DFT results

According to DFT-r2SCAN, scandium zirconium tantalum oxide (ScZrTaO6) [#102] (+1.2% biaxial strain in the (001) plane) has an elastic strain energy of 3.907 meV/atom and an avg. in-plane stress (+ = tension) of 4.216 GPa.
At the GFN1-xTB (tight binding) level, Ge3Si [#160] (-1.5% biaxial strain in the (0001) plane) shows an elastic strain energy of 5.157 meV/atom and an avg. in-plane stress (+ = tension) of -2.353 GPa.
According to EAM (force field), the Zr-Pd-Al compound Zr2PdAl3 [#166] (+1.5% uniaxial strain along [1-100]) (remark: doubtful: it relaxed to a cell whose proportions differ from the given one's by over 8%) has an elastic strain energy of 1.160 meV/atom and a uniaxial stress (+ tensile, − compressive) of 1.323 GPa.
According to DFT-r2SCAN, LaPtSbO6 [P312] (-0.8% biaxial strain in the (0001) plane) has an elastic strain energy of 1.447 meV/atom and an avg. in-plane stress (+ = tension) of -2.086 GPa.
According to CHGNet 0.3.0 (machine-learned potential), AlBP2 [R3m] (+1.2% shear strain between [1-100] and [0001]) has an elastic strain energy of 0.215 meV/atom and a τ of 0.291 GPa.
At the PET-OMat-S (machine-learned potential) level, LaPd4Zn [Cmmm] (-4.5% biaxial strain in the (100) plane, other dimensions held) shows an elastic strain energy of 73.29 meV/atom and an avg. in-plane stress (+ = tension) of -15.89 GPa.
According to DFT-PBEsol, tin zinc selenide (SnZn4Se5) [#44] (+1% biaxial strain in the (001) plane, other dimensions held) has an elastic strain energy of 1.759 meV/atom and an avg. in-plane stress (+ = tension) of 1.120 GPa.
At the mBEEF level, Ruddlesden-Popper Ba2SnO4 [I4/mmm] (-0.5% uniaxial strain along [001]) shows an elastic strain energy of -0.177 meV/atom and a uniaxial stress (+ tensile, − compressive) of -0.749 GPa.
At the r²SCAN+D3(BJ) level, AsCa2PS6 [#146] (-0.5% biaxial strain in the (0001) plane) shows an elastic strain energy of 0.349 meV/atom and an avg. in-plane stress (+ = tension) of -0.466 GPa.
According to HSEsol, Ge3SiSn4 [#25] (+4.5% shear strain between [001] and [100]) has an elastic strain energy of 7.624 meV/atom and a τ of 1.950 GPa.
According to PET-OMat-S (machine-learned potential), Ga3AlN4 [Amm2] (-1.5% uniaxial strain along [001]) has an elastic strain energy of 1.435 meV/atom and a uniaxial stress (+ tensile, − compressive) of -2.605 GPa.
At the MEAM (force field) level, D022 VNi3 [I4/mmm] (-0.75% biaxial strain in the (001) plane) shows an elastic strain energy of 1.579 meV/atom and an avg. in-plane stress (+ = tension) of -2.889 GPa.
According to DFT-PBEsol, K2Li2SeTe [#99] (+2.4% uniaxial strain along [110]) has an elastic strain energy of 1.718 meV/atom and a uniaxial stress (+ tensile, − compressive) of 0.896 GPa.
At the PET-MAD-S 1.6 (machine-learned potential) level, T′-phase lanthanum cuprate (+2% biaxial strain in the (110) plane) shows an elastic strain energy of 9.268 meV/atom and an avg. in-plane stress (+ = tension) of 5.122 GPa.
According to PBEsol+D3, B2AsSb [R3m] (+0.8% biaxial strain in the (0001) plane) has an elastic strain energy of 1.718 meV/atom and an avg. in-plane stress (+ = tension) of 2.391 GPa.
At the PET-OMAD-S (machine-learned potential) level, Ag2SSe3SiZn [#8] (-2.4% biaxial strain in the (100) plane) shows an elastic strain energy of 8.376 meV/atom and an avg. in-plane stress (+ = tension) of -2.489 GPa.
At the PET-MAD-S 1.6+D3(BJ) (machine-learned potential) level, gold niobium telluride (Au3NbTe4) [#215] (-3% biaxial strain in the (110) plane) shows an elastic strain energy of 11.88 meV/atom and an avg. in-plane stress (+ = tension) of -2.328 GPa.
According to r²SCAN+D3(BJ), cubic boron nitride (+1% uniaxial strain along [001]) has an elastic strain energy of 1.397 meV/atom and a uniaxial stress (+ tensile, − compressive) of 7.684 GPa.
At the MS1 level, magnesium zinc sulfide (MgZnS2) [#156] (+1% uniaxial strain along [1-100]) shows an elastic strain energy of 0.597 meV/atom and a uniaxial stress (+ tensile, − compressive) of 0.884 GPa.
At the DFT-r2SCAN level, CsC2O2 [C2/m] (-1.2% uniaxial strain along [010]) shows an elastic strain energy of 0.238 meV/atom and a uniaxial stress (+ tensile, − compressive) of -0.338 GPa.
According to SG4, aluminum phosphide [#136] (+1.5% biaxial strain in the (100) plane) has an elastic strain energy of 2.604 meV/atom and an avg. in-plane stress (+ = tension) of 1.510 GPa.
At the BEEF-vdW level, In3Al2AsSb4 [R3m] (-0.5% biaxial strain in the (0001) plane) shows an elastic strain energy of 0.472 meV/atom and an avg. in-plane stress (+ = tension) of -0.456 GPa.
At the DFT-PBEsol level, K4H2ClBr [P2/m] (+3% biaxial strain in the (001) plane, other dimensions held) shows an elastic strain energy of 4.881 meV/atom and an avg. in-plane stress (+ = tension) of 0.885 GPa.
According to MACE-MPA-0+D3(BJ) (machine-learned potential), scandium hafnium tantalum oxide (ScHfTaO6) [#102] (+4.5% uniaxial strain along [100]) has an elastic strain energy of 10.02 meV/atom and a uniaxial stress (+ tensile, − compressive) of 6.215 GPa.